Calculated properties

compound & space group & system & functional & remark & result & observed \\
\hline
monoclinic In$_{4}$S$_{3}$Se$_{3}$ & C2, monoclinic & - & HSE06 & - & lattice constant a 11.71 Å; lattice constant b 6.750 Å; lattice constant c 7.219 Å; density 5.509 g/cm³; mean distance to the nearest neighbour 2.586 Å; β of the conventional cell 123.1 ° & - \\
trigonal Hf$_{2}$Mo$_{2}$C$_{3}$Si & P3m1, trigonal & P on the C site (site 1 of 6), P doping level: 16.7% & HSE06 & - & density of states within about 0.4 eV of the Fermi level 0.352 states/eV per atom & - \\
orthorhombic Ca$_{3}$FeN$_{3}$ & Cmcm, orthorhombic & (110) facet, 12.8 Å thick layer & r2SCAN & - & largest spin moment on one atom 2.491 μB & - \\
ScMnO3 & P21/c & N substituting for O (site 1 of 3), 1 in 24 & HSE06 & not the ground state & calculated widest gap near the Fermi level 2.018 eV; calculated gap between filled and empty levels 2.018 eV; net spin moment of the cell 31 μB; largest spin moment on one atom 3.503 μB & - \\
trigonal Ba$_{3}$Sr$_{2}$In$_{4}$ & P$\bar{3}$m1, trigonal & (10$\bar{1}$1) facet, 9.2 Å thick layer & r2SCAN & - & mean distance to the nearest neighbour 3.396 Å; distance between the film's outermost nuclei 8.965 Å; shortest distance between two atoms 3.201 Å & - \\
Au3Ag3Al2 & P-62m & neutral O interstitial, 24-atom cell & r2SCAN & - & density of states within about 0.4 eV of the Fermi level 0.189 states/eV per atom & - \\
HfSn3S8 & Pm & neutral Sn vacancy (site 1 of 3), 24-atom cell, from the pure elements & optB88-vdW & doubtful: it includes the strain energy of another functional's geometry & formation energy 4.09 eV & - \\
trigonal Cs$_{2}$LaLuS$_{4}$ & P$\bar{3}$m1, trigonal & neutral La vacancy, 32-atom cell, μ$_{i}$ = μ$_{i}$(pure element) & HSE06 & doubtful: it includes the strain energy of another functional's geometry & formation energy 10.88 eV & - \\
LaZnAsN & P63mc & neutral N-on-As antisite, 32-atom cell & PBEsol & - & density of states within about 0.4 eV of the Fermi level 0.717 states/eV per atom & - \\
tetragonal Pd$_{2}$Ni & I4/mmm, tetragonal & (100) facet, 6.8 Å thick layer & r2SCAN & - & work function 4.36 eV & - \\
hexagonal YbAgGe & P$\bar{6}$2m, hexagonal & - & HSE06 & - & calculated band gap 0.00 eV & band gap = 0 eV (ZrNiAl type, a metal, no gap) \\
monoclinic Co$_{2}$Pd$_{4}$Ni$_{5}$ & C2/m, monoclinic & - & MACE-MPA-0 (machine-learned potential) & - & formation energy 0.03 eV/atom & - \\
triclinic SbP & P$\bar{1}$, triclinic & neutral native P interstitial, 36-atom host supercell & LDA & - & density of states within about 0.4 eV of the Fermi level 0.249 states/eV per atom & - \\
monoclinic Au$_{3}$F$_{8}$ & P2$_{1}$/c, monoclinic & O on the F site (site 1 of 4), O doping level: 3.12% & HISS & - & density of states within about 0.4 eV of the Fermi level 0.192 states/eV per atom & - \\
tetragonal Li$_{3}$Hg$_{2}$In$_{3}$S$_{8}$ & P$\bar{4}$, tetragonal & - & HISS & - & mean electron effective mass 0.25 m_e & - \\
Nb6SnS8 & P-3 & neutral O interstitial, 30-atom cell & PBEsol & - & largest shift of a host atom 0.480 Å & - \\
CdZn2Te3 & Imm2 & - & PET-OMat-S (machine-learned potential) & - & shear modulus (Hill average) 18.46 GPa; Young's modulus (Hill average) 47.88 GPa; Poisson's ratio (Hill average) 0.297; longitudinal speed of sound in a polycrystal 3.419 km/s; transverse speed of sound in a polycrystal 1.837 km/s; elastic Debye temperature 193.0 K & - \\
monoclinic Zn$_{2}$Si$_{3}$O$_{8}$ & C2/m, monoclinic & neutral Zn vacancy, 26-atom host supercell & optB88-vdW & doubtful: the moment doesn't fit the electron count, so bands are partly filled on this k-mesh & net spin moment of the cell 1.091 μB; largest spin moment on one atom 0.331 μB & - \\
rhombohedral BaSr$_{2}$Cu & R$\bar{3}$m, rhombohedral & (11$\bar{2}$0) facet, 10.9 Å thick layer & r2SCAN & - & mean distance to the nearest neighbour 3.398 Å; distance between the film's outermost nuclei 9.076 Å; shortest distance between two atoms 3.012 Å & - \\
trigonal YPdZn & P31m, trigonal & Hf on the Y site, substitution level 1/9 & HSE06 & - & density of states within about 0.4 eV of the Fermi level 0.564 states/eV per atom & - \\
orthorhombic WPt$_{5}$ & Cmmm, orthorhombic & (100) facet, 5.8 Å thick layer & r2SCAN & - & mean distance to the nearest neighbour 2.666 Å; distance between the film's outermost nuclei 4.022 Å; shortest distance between two atoms 2.631 Å & - \\
monoclinic CaRhZn & C2/m, monoclinic & Cd on the Zn site, substitution level 1/12 & rev-vdW-DF2 & doubtful: it includes the strain energy of another functional's geometry & substitution energy 0.51 eV & - \\
orthorhombic Ba$_{2}$Al$_{4}$Si$_{3}$Ge & C222, orthorhombic & Sb on the Si site (5-fold site), substitution level 1/9 & r2SCAN+SOC & - & density of states within about 0.4 eV of the Fermi level 0.337 states/eV per atom & - \\
Fr3HBrF & C2/m & - & r2SCAN+SOC & doubtful: it includes the strain energy of another functional's geometry & formation energy -1.61 eV/atom & - \\